Simulation summary

Within r2SCAN+rVV10 shifted to the HSE06 gap, Cd1 Rb2 Sn1 Te4 (#121) is found to have a calculated absorption onset energy minus bandgap of 0.71 eV, an energy at which direct absorption first reaches 10 per micrometre of 2.48 eV, a linear absorption coefficient (direct transitions, 589 nm) of 0.47 per μm and an ideal PCE at 0.5 μm absorber thickness (direct transitions only) of 12.7 %. Au1 Pd9 Zn2 (#123) was studied in r2SCAN meta-GGA, where its average Bader charge of Pd equals -0.11 e, its average Bader charge of Au equals -0.16 e and its average Bader charge of Zn equals 0.58 e. Within r2SCAN meta-GGA, Mg4 Pd3 Pt2 (#164) is found to have a CIE 1976 lightness of 83, an a* of -1, a CIELAB b* of 7 and a CIE 1976 a,b chroma of 8. Within r2SCAN meta-GGA, RuPd2Al3 (P4/mmm) is found to have an average Bader charge of Ru of -2.44 e, an average Bader charge of Pd of -1.70 e and an average Bader charge of Al of 1.95 e. Au1 K1 S3 (#15) was studied in r2SCAN+rVV10 shifted to the HSE06 gap, where its energy at which direct absorption first reaches 1 per micrometre equals 2.90 eV, its calculated absorption onset energy minus bandgap equals 0.17 eV, its energy at which direct absorption first reaches 10 per micrometre equals 3.18 eV, its linear absorption coefficient (direct transitions, 589 nm) equals 0.00 per μm and its ideal PCE at 0.5 μm absorber thickness (direct transitions only) equals 5.5 %. Within r2SCAN+rVV10, Ga1 Ir1 Se3 (#11) is found to have a V/N of 23.0 A^3/atom. Ga1 Ge1 Zr1 (#63) was studied in r2SCAN meta-GGA, where its V/N equals 18.2 A^3/atom. Within r2SCAN+rVV10 shifted to the HSE06 gap, Cl8 H2 Pt1 Sr1 (#2) is found to have an energy at which direct absorption first reaches 1 per micrometre of 3.31 eV, a calculated absorption onset energy minus bandgap of 0.27 eV, an energy at which direct absorption first reaches 10 per micrometre of 3.97 eV, a linear absorption coefficient (direct transitions, 589 nm) of 0.00 per μm and an ideal PCE at 0.5 μm absorber thickness (direct transitions only) of 2.1 %.